Simulation summary

At the r2SCAN on HSE06 geometries level, O-site N paired with H at an interstitial site in hexagonal lanthanum(III) oxide (charge +1, spin 1/2, on the O site with 6 La at a mean 2.73 Å, about C1 symmetry, nucleus: La with 6 O at 2.28 to 2.69 Å, 1 H at 2.52 Å and 1 N at 2.91 Å, 2.91 Å from the atom with the most spin) (remark: this charge is never the stable one; the isotropic part lacks core polarization) shows an isotropic part of the ¹³⁹La hyperfine tensor of 5.38 MHz and an anisotropic ¹³⁹La hyperfine coupling constant b (A∥ = a + 2b) of 12.4 MHz.